Simulation summary

1. hexagonal GaN, N_i–Al_Ga pair, defect charge 0, C1 point symmetry: RPBE at r²SCAN's lattice bond length r(N–N) in the defect center 1.378 Å, average distance between the defect Al atom and 4 neighboring N atoms 1.887 Å